Computed values

When Re₃W₆Ti (P4/nmm, tetragonal) is calculated with r²SCAN, the density is 18.32 g/cm3, the ΔE vs. competing phases is 15 meV atom⁻¹, the atomization energy per atom is 7.66 eV per atom and the DOS at E_F is 0.36 per eV per atom.
We ran r²SCAN+rVV10 on Po₃Se₄ (P2/c, monoclinic) and found that its density is 7.34 g/cm3, its ΔE vs. competing phases is 76 meV atom⁻¹, its atomization energy per atom is 2.58 eV per atom and its DOS at E_F is 0.37 per eV per atom.
When Tl3LaS3 (P21/m) is calculated with r²SCAN+rVV10, the density is 6.52 g/cm3, the ΔE vs. competing phases is 6 meV atom⁻¹ and the atomization energy per atom is 4.08 eV per atom.
When LaCu₂CmO₄ (R-3m, rhombohedral) is calculated with r²SCAN+U, the density is 6.83 g/cm3 and the ΔE vs. competing phases is 26 meV atom⁻¹.
We ran PBEsol on AlOs₄Si₃ (Im-3m, cubic) and found that its density is 14.20 g/cm3, its ΔE vs. competing phases is 18 meV atom⁻¹ and its DOS at E_F is 0.33 per eV per atom.
We ran r²SCAN+D4 on YCI (P2₁/c, monoclinic) and found that its density is 4.98 g/cm3, its ΔE vs. competing phases is 15 meV atom⁻¹ and its DOS at E_F is 0.12 per eV per atom.
When PtBaP₂O₇ (C2/c, monoclinic) is calculated with r²SCAN+rVV10, the density is 5.40 g/cm3, the ΔE vs. competing phases is 59 meV atom⁻¹ and the atomization energy per atom is 5.53 eV per atom.
We ran r²SCAN+rVV10 on CrC₂O₄F₆ (R-3m, rhombohedral) and found that its density is 2.15 g/cm3, its ΔE vs. competing phases is 176 meV atom⁻¹ and its atomization energy per atom is 4.51 eV per atom.
We ran optB86b-vdW on TiBr2 (P63/mmc) and found that its density is 5.09 g/cm3 and its ΔE vs. competing phases is 19 meV atom⁻¹. In the lab, TiBr2 (CdI2 type, P-3m1) shows a density of 4.66 g/cm³ (X-ray diffraction).
When Ca2La3Nb3O14 (P1) is calculated with r²SCAN, the density is 5.40 g/cm3, the ΔE vs. competing phases is -4 meV atom⁻¹ and the atomization energy per atom is 6.80 eV per atom.
When GaPtCa (Pnma, orthorhombic) is calculated with r²SCAN, the density is 8.52 g/cm3, the ΔE vs. competing phases is -25 meV atom⁻¹, the atomization energy per atom is 4.52 eV per atom and the DOS at E_F is 0.55 per eV per atom.
We ran r²SCAN on MoTc2Si (Ama2) and found that its density is 9.49 g/cm3, its atomization energy per atom is 5.94 eV per atom and its DOS at E_F is 0.785 per eV per atom.